Task: estimate the DFT-LDA result for orthorhombic Au4 P4 Pb1 Si1 in Amm2, #38 (remark: doubtful: the cell and its end members may not have kept one structure).
Answer: mixing energy relative to Au2PbP2 and Au2SiP2 in the Cmcm structure -13.25 meV atom⁻¹